DFT results

zinc-blende gallium(III) phosphide, point defect Ir_Ga / r²SCAN / distance from the Ir atom to its nearest neighbour, P (charge +2) 2.29 Å / displacement of the Ir atom from the lattice site (charge +2) 0.06 Å / distance from the Ir atom to its nearest neighbour, P (charge +1) 2.29 Å / displacement of the Ir atom from the lattice site (charge +1) 0.04 Å / distance from the Ir atom to its nearest neighbour, P (charge 0) 2.27 Å / displacement of the Ir atom from the lattice site (charge 0) 0.19 Å